Simulation summary

[DFT-LDA] LiHfIrSn in F-43m: elastic constant C44 = 114.1 GPa, Poisson's ratio (Hill average) = 0.286, longitudinal speed of sound in a polycrystal = 4.652 km/s, transverse speed of sound in a polycrystal = 2.547 km/s, elastic Debye temperature = 335.9 K
[TM] AuPbAs in P3m1 (remark: doubtful): mean Fermi velocity = 8.835 10⁵ m/s